Calculated properties

At the PET-OMat-S (machine-learned potential) level, Co₂Ni₂Cu (R3̄m) (+3% biaxial strain parallel to (0001), zero out-of-plane strain) shows an E(ε) − E(0) of 26.05 meV per atom and a mean in-plane stress σ∥ (positive = tensile) of 11.68 GPa. According to PET-OMat-S (machine-learned potential), Co4Ni3Cu (Pmmm) (+1.5% uniaxial strain along [010]) has an E(ε) − E(0) of 1.317 meV per atom and an applied uniaxial stress (σ > 0 for tension) of 2.584 GPa. According to PET-MAD-S 1.6 (machine-learned potential), AlGaPAs (Pmc2₁) (under +1.2% shear between [001] and [010]) has an E(ε) − E(0) of 0.291 meV per atom and a stress in shear of 0.394 GPa. At the MACE-MPA-0 (machine-learned potential) level, CdMnSe₂ (R3̄m) (uniaxially strained by -0.75% along [0001]) shows an E(ε) − E(0) of 0.255 meV per atom and an applied uniaxial stress (σ > 0 for tension) of -0.488 GPa.